Simulation summary

| Compound | Case | Functional | Remark | ²⁹Si A-tensor principal component of least magnitude [MHz] | ²⁹Si principal hyperfine coupling constant (intermediate in magnitude) [MHz] | ²⁹Si A-tensor eigenvalue of greatest magnitude [MHz] |
|---|---|---|---|---|---|---|
| silicon-I | Sn_Si–Cᵢ, charge +1, spin 1/2, about Cs symmetry, nucleus: Si with 1 C at 1.82 Å and 3 Si at 2.34 to 2.40 Å, 1.82 Å from the atom with the most spin | HSE | sensitive to the k-mesh; rough, as it's sensitive to the k-mesh; the isotropic part lacks core polarization | 27.5 | 29.7 | 31.8 |